Task: estimate the r²SCAN+rVV10 result for Zr(NMe2)4 adsorbed on bare Ru(0001) (non-dissociative adsorption, θ = 0.99 nm⁻²) (remark: this method missed its lab check).
Answer: adsorption energy (negative if bound) -4.10 eV

Q: What does rev-vdW-DF2 give for CF2 adsorbed on the bare (110) facet of Ta (non-dissociative adsorption, θ = 0.81 nm⁻²) (remark: the same calculation in r2SCAN+rVV10 missed its lab check; at best metastable, as a reacted form is lower in r2SCAN+rVV10)?
A: The adsorption energy (negative if bound) is -2.56 eV.

Task: estimate the r²SCAN+rVV10 result for MoOCl4 adsorbed on bare Si(100), with buckled dimers (p(2×2)) (coverage 0.85 per nm², intact) (remark: this method missed its lab check; partly dissociated, with a bond stretched by over 18%; at best metastable, as a reacted form is lower in r2SCAN+rVV10).
Answer: adsorption energy (negative if bound) -4.75 eV

Task: estimate the r²SCAN+rVV10 result for GeH4 on the bare (111) surface of bixbyite In2O3 (non-dissociative adsorption, θ = 0.56 nm⁻²) (remark: not checked against measurements; at best metastable, as a reacted form is lower in r2SCAN+rVV10).
Answer: adsorption energy (negative if bound) -0.47 eV

Q: What does rev-vdW-DF2 give for CN adsorbed on the bare (111) facet of Cu (non-dissociative adsorption, θ = 1.14 nm⁻²) (remark: the same calculation in r2SCAN+rVV10 missed its lab check)?
A: The adsorption energy (negative if bound) is -3.77 eV.

Q: What does HSE06-D3//r²SCAN+rVV10 give for ZrCp(NMe2)3 adsorbed on hydroxylated wurtzite ZnO(10-10), with 3.0 terminal OH, 3.0 bridging OH and 3.0 H2O per nm² (non-dissociative adsorption, θ = 0.75 nm⁻²) (remark: not checked against measurements; at best metastable, as a reacted form is lower in r2SCAN+rVV10)?
A: The adsorption energy (negative if bound) is -1.03 eV.

Task: estimate the RPBE//rev-vdW-DF2 result for HCl adsorbed on Al-terminated θ-CuAl2(001) (remark: the same calculation in rev-vdW-DF2 missed its lab check; some starts fell apart, so it may be short-lived).
Answer: adsorption energy (negative if bound) -0.06 eV

Q: What does ωB97M-V//r²SCAN+rVV10 give for Cr(CO)6 on hydroxylated α-quartz SiO2(0001) with 9.7 geminal (Q2) silanols per nm² (non-dissociative adsorption, θ = 0.70 nm⁻²) (remark: the same calculation in r2SCAN+rVV10 missed its lab check)?
A: The adsorption energy (negative if bound) is -0.58 eV.

Task: estimate the RPBE//rev-vdW-DF2 result for MoO2Br2* on H-precovered Mo(110), 10.7 H nm⁻² (1.12 nm² of surface per periodic cell) (remark: the same calculation in rev-vdW-DF2 missed its lab check on clean surfaces; it may split as it lands).
Answer: adsorption energy (negative if bound) -2.34 eV and change in adsorption energy from the clean surface (positive if weaker) 0.96 eV

Q: What does ωB97M-V//r²SCAN+rVV10 give for HfCl4 adsorbed on hydroxylated MgO(111), with 13.1 bridging OH per nm² (coverage 1.09 per nm², intact) (remark: not checked against measurements)?
A: The adsorption energy (negative if bound) is -2.65 eV.

Q: What does optB88-vdW//rev-vdW-DF2 give for BH2Cl* on Ir(111) (remark: the same calculation in rev-vdW-DF2 missed its lab check)?
A: The adsorption energy (negative if bound) is -1.91 eV and the formation energy (against BH3(g), HCl(g) and H2(g)) is -2.87 eV.

Task: estimate the HSE06-D3//r²SCAN+rVV10 result for atomic O on the bare (-111) surface of monoclinic ZrO2 (surface coverage 0.75 /nm²) (remark: not checked against measurements).
Answer: adsorption energy (negative if bound) -2.59 eV and adsorption energy (against half a free O2 molecule) 0.13 eV

Q: What does HSE06-D3//r²SCAN+rVV10 give for adsorbed H2O on 4H-SiC(0001):OH with every surface Si site bearing one OH (non-dissociative adsorption, θ = 1.02 nm⁻²) (remark: not checked against measurements; an idealized termination)?
A: The adsorption energy (negative if bound) is -0.44 eV.

Q: What does HSE06-D3//r²SCAN+rVV10 give for Co(CO)3(NO) adsorbed on Si0.5Ge0.5(100)-(2×1), with one H on each dimer atom (coverage 0.82 per nm², intact) (remark: not checked against measurements; one random arrangement of the alloy)?
A: The adsorption energy (negative if bound) is -0.43 eV.

Q: What does RPBE-D3//r²SCAN+rVV10 give for CH2 adsorbed on hydroxylated monoclinic HfO2(-111), with 2.3 terminal OH and 2.3 bridging OH per nm² (coverage 0.76 per nm², intact) (remark: not checked against measurements; at best metastable, as a reacted form is lower in r2SCAN+rVV10; a bond of the surface opens)?
A: The adsorption energy (negative if bound) is -2.61 eV.

Task: estimate the r²SCAN+rVV10//rev-vdW-DF2 result for CH2CO adsorbed on Si-terminated IrSi(011) (axes b < a < c) (remark: the same calculation in rev-vdW-DF2 missed its lab check).
Answer: adsorption energy (negative if bound) -2.45 eV and formation energy (against CH4(g), H2O(g) and H2(g)) 1.83 eV

Task: estimate the RPBE-D3//r²SCAN+rVV10 result for HCl on unpassivated amorphous Al2O3 (non-dissociative adsorption, θ = 0.90 nm⁻²) (remark: not checked against measurements; one small patch, and a learned potential made the glass; at best metastable, as a reacted form is lower in r2SCAN+rVV10).
Answer: adsorption energy (negative if bound) -0.49 eV

Task: estimate the RPBE-D3//r²SCAN+rVV10 result for Sn(NMe2)4 adsorbed on hydroxylated anatase TiO2(001), with 4.7 terminal OH per nm² (non-dissociative adsorption, θ = 0.78 nm⁻²) (remark: not checked against measurements; the real surface's reconstruction is left out).
Answer: adsorption energy (negative if bound) -1.32 eV

Task: estimate the r²SCAN+rVV10//rev-vdW-DF2 result for SiH2Cl2 adsorbed on Ru/Si-terminated CsCl-type RuSi(110) (remark: the same calculation in rev-vdW-DF2 missed its lab check; some starts fell apart, so it may be short-lived).
Answer: adsorption energy (negative if bound) -1.89 eV and formation energy (against HCl(g), SiH4(g) and H2(g)) -3.56 eV

Task: estimate the HSE06-D3//r²SCAN+rVV10 result for tricarbonyl(1,3-cyclohexadiene)ruthenium adsorbed on amorphous Si3N4 with 4.3 NH2 and 4.3 NH per nm² (non-dissociative adsorption, θ = 0.86 nm⁻²) (remark: not checked against measurements; one small patch, and a learned potential made the glass; the surface is metastable, as it has a lower form).
Answer: adsorption energy (negative if bound) -0.90 eV

Task: estimate the RPBE-D3//r²SCAN+rVV10 result for SiMe4 adsorbed on Ge(100)-(2×1), with one H on each dimer atom (coverage 0.78 per nm², intact) (remark: not checked against measurements).
Answer: adsorption energy (negative if bound) -0.30 eV

Task: estimate the r²SCAN+rVV10//rev-vdW-DF2 result for SiI3CH2CHCH2 adsorbed on Si-terminated PtSi(011) (axes b < a < c) (remark: the same calculation in rev-vdW-DF2 missed its lab check).
Answer: adsorption energy (negative if bound) -2.38 eV and formation energy (against CH4(g), SiH4(g), HI(g) and H2(g)) -1.31 eV

Task: estimate the optB88-vdW//rev-vdW-DF2 result for fluorine adatom on the (0001) surface of cobalt (remark: the same calculation in rev-vdW-DF2 missed its lab check).
Answer: adsorption energy (negative if bound) -4.39 eV and formation energy (against HF(g) and H2(g)) -0.60 eV

Task: estimate the ωB97M-V//r²SCAN+rVV10 result for atomic F adsorbed on fluorinated rutile GeO2(110), with 5.6 terminal F and 5.6 bridging F per nm² (surface coverage 0.93 /nm²) (remark: not checked against measurements; depends on the slab's thickness).
Answer: adsorption energy (negative if bound) -0.09 eV and adsorption energy (against half a free F2 molecule) 0.73 eV